mBEEF predicts that a (11-20)-oriented KTlCl2 surface (No. 160) (slab thickness = 4.3 Å) has an electron affinity of 1.72 eV. MACE-MPA-0 (machine-learned potential) gives Sc4As3Se (No. 221) an energy of formation of -1.48 eV/atom.